formula	symmetry	case	functional	remark	largest spin moment on one atom [μB]
tetragonal Cs4RuO4	I4/m	(100) face, 17.0 Å film	HISS	not the ground state	1.230